Computed values

| compound | symmetry | functional | remark | formation energy [eV/atom] | experiment |
|---|---|---|---|---|---|
| HgZn2SeTe2 | I-4m2 | PET-OMat-S+D3(BJ) (machine-learned potential) | - | -0.34 | - |
| TaNb2 | I4/mmm | PBEsol | - | -0.01 | - |
| ordered AlP0.75As0.25 | P-4m2 | PBEsol | - | -0.53 | - |
| Pb3CdTe4 | R-3m | PBEsol | - | -0.34 | - |
| In4P3Sb | P-43m | MS2 | - | -0.14 | - |
| InB3P4 | P-43m | PBEsol | - | 0.03 | - |
| AlBP2 | P-4m2 | PBEsol | - | -0.25 | - |
| ordered AuAl1.5Ga0.5 | Pn-3m | PBEsol | - | -0.40 | - |
| LiPt7 | Fm-3m | PBEsol | - | -0.25 | - |
| Al4Sb3P | P-43m | PET-MAD-S 1.6+D3(BJ) (machine-learned potential) | - | -0.29 | - |
| HfFeSi | Pnma | PBEsol | - | -0.86 | - |
| pyrite iron disulfide | Pa-3 | TPSS | doubtful: it includes the strain energy of another functional's geometry | -0.49 | formation enthalpy -178.2 kJ/mol |